Computed values

HSE06 run on Ba2PdO3 (space group Immm) finished: calculated direct band gap = 2.15 eV